{"compound": "reaction Ru(chd)(CO)3* → Ru(cyclo[CH2CHCHCHCHCH])(CO)3* + H* on Ru(0001) precovered with 10.1 O per nm²", "system": "1.59 nm² cell, chd: 1,3-cyclohexadiene", "method": "harmonic transition-state theory on RPBE//rev-vdW-DF2", "remark": "the reactant is unbound in this method, so this means little", "log10 of the forward rate coefficient in s⁻¹ at 200 °C": 13.0, "log10 of the forward rate coefficient in s⁻¹ at 300 °C": 13.1, "log10 of the forward rate coefficient in s⁻¹ at 400 °C": 13.1}
{"compound": "C2H2* dissociation to CHC* + H* on O/Mo(110) with 10.7 O atoms/nm²", "system": "1.12 nm² of surface per periodic cell", "method": "harmonic transition-state theory on r²SCAN+rVV10//rev-vdW-DF2", "remark": "the same calculation in rev-vdW-DF2 missed its lab check on clean surfaces' barriers; the layer has a lower arrangement that the search missed; the layer rearranges into a higher form than its reference, and a lower one may exist", "log10 of the forward rate coefficient in s⁻¹ at 200 °C": -1.8, "log10 of the forward rate coefficient in s⁻¹ at 300 °C": 0.9, "log10 of the forward rate coefficient in s⁻¹ at 400 °C": 2.8}